First-principles data

Compound  System  Functional  Remark  Result
a 5-atom Ru cluster on bare β-Si3N4(0001)  lowest form found, unreacted with the surface  rev-vdW-DF2  the same calculation in r2SCAN+rVV10 missed its lab check; the surface is metastable, as it has a lower form  binding energy per atom against isolated adatoms (positive if bound) 0.30 eV; energy to detach one atom as an isolated adatom -0.05 eV; energy per atom relative to the bulk metal 1.29 eV; binding energy per atom against free atoms (positive if bound) 5.87 eV; energy to split into adsorbed clusters of 3 and 2 atoms -0.59 eV
Ni_3 on bare Ge(100)-p(2×2) with tilted (buckled) dimers  putative global minimum, including any reaction with the surface  r2SCAN+rVV10  this method missed its lab check; an atom lies within the surface; it reacts with the surface, and a lower structure may well be missing  binding energy per atom against isolated adatoms (positive if bound) 0.31 eV; energy per atom relative to the bulk metal 0.59 eV; binding energy per atom against free atoms (positive if bound) 4.26 eV
a 2-atom W cluster on Si(110), with one H on each top Si atom  lowest form found, including any reaction with the surface  GGA-PBEsol  the same calculation in r2SCAN+rVV10 missed its lab check; it reacts with the surface, and a lower structure may well be missing  binding energy per atom against isolated adatoms (positive if bound) 0.21 eV; energy per atom relative to the bulk metal 2.65 eV; binding energy per atom against free atoms (positive if bound) 6.50 eV
Ru 6-atom cluster supported on TiN(111) with a complete O layer occupying the next layer of N sites  most stable configuration found, no reaction with the surface  GGA-PBEsol  the same calculation in r2SCAN+rVV10 missed its lab check; an idealized termination  binding energy per atom against isolated adatoms (positive if bound) 1.40 eV; energy to detach one atom as an isolated adatom 3.07 eV; energy per atom relative to the bulk metal 2.65 eV; binding energy per atom against free atoms (positive if bound) 5.11 eV; energy to split into adsorbed clusters of 3 and 3 atoms 7.38 eV
4-atom rhodium nucleus on the clean RuAl(110) surface  most stable configuration found, no reaction with the surface  RPBE  the same calculation in r2SCAN+rVV10 missed its lab check; a larger cell may hold a lower, longer shape  binding energy per atom against isolated adatoms (positive if bound) 0.24 eV; energy to detach one atom as an isolated adatom 0.10 eV; energy per atom relative to the bulk metal 0.42 eV; binding energy per atom against free atoms (positive if bound) 4.57 eV; energy to split into adsorbed clusters of 2 and 2 atoms 0.38 eV
a 4-atom Mo cluster on bare rutile TiO2(110)  lowest form found, unreacted with the surface  r2SCAN+rVV10  this method missed its lab check; depends on the slab's thickness  binding energy per atom against isolated adatoms (positive if bound) 1.38 eV; energy to detach one atom as an isolated adatom 2.55 eV; energy per atom relative to the bulk metal 2.18 eV; binding energy per atom against free atoms (positive if bound) 3.81 eV; energy to split into adsorbed clusters of 2 and 2 atoms 2.54 eV
5-atom copper cluster supported on α-cristobalite SiO<sub>2</sub>(101) with Si-H groups at a coverage of 4.9 nm⁻²  most stable configuration found, no reaction with the surface  rev-vdW-DF2  the same calculation in r2SCAN+rVV10 missed its lab check; rests on an intact structure that is metastable against reacting with the surface; the program warned about an electronic state; a cluster changed between flat and heaped in this method; the flat form may be barely stable, or a saddle; the flat form isn't level  binding energy per atom against isolated adatoms (positive if bound) 1.73 eV; energy to detach one atom as an isolated adatom 2.01 eV; energy per atom relative to the bulk metal 1.70 eV; binding energy per atom against free atoms (positive if bound) 1.90 eV; energy to split into adsorbed clusters of 3 and 2 atoms 2.29 eV
Cu_6 cluster on monolayer MoSe<sub>2</sub>  most stable configuration found, no reaction with the surface  rev-vdW-DF2  the same calculation in r2SCAN+rVV10 missed its lab check  binding energy per atom against isolated adatoms (positive if bound) 1.04 eV; energy to detach one atom as an isolated adatom 1.82 eV; energy per atom relative to the bulk metal 1.31 eV; binding energy per atom against free atoms (positive if bound) 2.29 eV; energy to split into adsorbed clusters of 4 and 2 atoms 2.20 eV; energy to split into adsorbed clusters of 3 and 3 atoms 2.46 eV
adsorbed W cluster of size n = 4 on Ti(0001)  most stable configuration found, no reaction with the surface  GGA-PBEsol  the same calculation in r2SCAN+rVV10 missed its lab check; includes a change of the slab's own moment; the program warned about an electronic state; the slab's magnetism may be an artefact  binding energy per atom against isolated adatoms (positive if bound) 0.90 eV
Au_5 cluster on monolayer MoS<sub>2</sub>  most stable configuration found, no reaction with the surface  rev-vdW-DF2  the same calculation in r2SCAN+rVV10 missed its lab check  binding energy per atom against isolated adatoms (positive if bound) 1.22 eV; energy to detach one atom as an isolated adatom 1.28 eV; energy per atom relative to the bulk metal 1.24 eV; binding energy per atom against free atoms (positive if bound) 2.13 eV; energy to split into adsorbed clusters of 3 and 2 atoms 1.26 eV
6-atom nickel nucleus on the clean ZrN(100) surface  most stable configuration found, no reaction with the surface  r2SCAN+rVV10  this method missed its lab check; a much lower form may have been missed; the flat form isn't level  binding energy per atom against isolated adatoms (positive if bound) 0.68 eV; energy to detach one atom as an isolated adatom 0.74 eV; energy per atom relative to the bulk metal 0.85 eV; binding energy per atom against free atoms (positive if bound) 4.00 eV; energy to split into adsorbed clusters of 4 and 2 atoms 1.16 eV; energy to split into adsorbed clusters of 3 and 3 atoms 1.54 eV
3-atom Mo cluster on Ru(0001), with a full layer of H in fcc hollows  putative global minimum, including any reaction with the surface  RPBE  the same calculation in r2SCAN+rVV10 missed its lab check; it reacts with the surface, and a lower structure may well be missing  binding energy per atom against isolated adatoms (positive if bound) 1.58 eV; energy per atom relative to the bulk metal 0.84 eV; binding energy per atom against free atoms (positive if bound) 4.81 eV